Simulation summary

We ran TPSSh on Au_Ru (site 1 of 2) in platinum ruthenium nickel germanide (PtRu2NiGe4) (Pm) (with 12.5% gold) (remark: doubtful: the moment doesn't fit the electron count, so bands are partly filled on this k-mesh) and found that its computed gap between the highest occupied and lowest unoccupied levels is 0.000 eV, its net spin magnetic moment per cell is 1.25 μB and its max. atomic spin moment ms is 0.347 μB.